DFT results

transition-state theory on RPBE//r2SCAN+rVV10 predicts that the etch step (*O)SiF3 + HCl(g) → *OH + SiClF3(g) (HCl breaking the last Si-O back bond; once the site has reacted with 2 HF) on amorphous SiO2 with an areal fluorine density of 4.1 atoms/nm² (surface Si with pre-reaction bonds to F of 1.56, 1.57 and 1.57 Å and to O of 1.60 Å, of which the 1.60 Å one breaks, lateral cell area 1.45 nm²) (remark: r2SCAN+rVV10 missed its lab check on barriers; one patch of a glass that a learned potential made; one site of one small amorphous model; the surface is metastable, as it has a lower form) has a log10 of the reaction rate per free site in s⁻¹ from the gas phase at 1 Torr and 25 °C of -30.8, a log10 of the reaction rate per free site in s⁻¹ from the gas phase at 1 Torr and 250 °C of -16.8 and a log10 of the reaction rate per free site in s⁻¹ from the gas phase at 1 Torr and 600 °C of -9.2.